DFT results

TlTeO2F in Cm was studied in r2SCAN+rVV10, where its computed band gap equals 2.35 eV. BaZnSi2O6 in Pmmm was studied in r²SCAN, where its computed band gap equals 3.05 eV. Within HSE, LiOH (lithium hydroxide) in P4/nmm is found to have a computed band gap of 6.11 eV. Tl4MoO5 in C2 was studied in DD-r2SCANH with spin-orbit coupling, where its computed band gap equals 2.79 eV.